Calculated properties

| compound | symmetry | case | functional | remark | result |
|---|---|---|---|---|---|
| cubic KCaCoH6 | F-43m | - | PET-OMat-S+D3(BJ) (machine-learned potential) | - | volume 10.5 A^3/atom |
| trigonal RbAg3Te2 | P-3m1 | +1.6% biaxial (0001) strain at constant perpendicular cell length | r2SCAN+D4 | - | low-frequency dielectric constant 7.0 |
| orthorhombic Al3PAsSb | C222_1 | pressure: 4.5 GPa | DFT-PBEsol | without LO-TO splitting | ω_max(Γ) 453 cm-1 |
| tetragonal BaLaCu2Ge2 | P4mm | - | PET-OMAD-S (machine-learned potential) | - | Voigt–Reuss–Hill shear modulus 21.99 GPa; E_VRH 55.72 GPa; elastic stiffness constant C11 103.6 GPa; elastic stiffness constant C12 17.11 GPa; elastic stiffness constant C13 20.91 GPa; elastic stiffness constant C33 50.80 GPa |
| triclinic CuAgCdGeS3Se | P1 | - | LC-ωPBE | - | speed of sound (shear waves, polycrystal) 2.207 km s⁻¹; θD from the mean sound velocity 265.6 K |
| triclinic LiS8 | P-1 | - | rVV10 | - | lattice constant a 5.194 Å; crystallographic density Dx 2.258 g/cm^3; mean nearest-neighbor separation 1.995 Å; distance from sulfur to the closest atom in its first coordination shell 1.920 Å; distance from sulfur to the furthest atom in its first coordination sphere 1.936 Å |
| orthorhombic Sc2ZrGa | Pmmm | - | DFT-PBEsol | - | crystallographic density Dx 5.156 g/cm^3; mean nearest-neighbor separation 2.983 Å; lattice constant a 3.139 Å; lattice parameter b 4.014 Å; unit-cell edge length c 6.412 Å; average distance from the Ga site to its 12 nearest neighbors 3.027 Å |
| tetragonal Rb2MgGeTe4 | I-42m | -1.6% isotropic strain within the (100) plane | DFT (LDA) | - | strain energy Es 2.658 meV/atom; half-trace of the in-plane stress tensor (compression negative) -0.834 GPa |